alpha-cristobalite SiO₂ (101) surface carrying 4.9 × 10¹⁴ single silanols/cm², band of the bend of OH bonded to Si (mixed with the Si-O stretch of OH bonded to Si; motion of the slab's own bonds; 3 modes per cell) at the reacting site after the step O-H* + HfI4 → O-HfI3* + HI, 1.6 nm² cell by HSE06-D3(BJ) (remark: such values missed their lab check in r2SCAN+rVV10; the product may have lower forms; less sure, as it couples to atoms that were held) → mean harmonic wavenumber weighted by IR intensity 876 cm⁻¹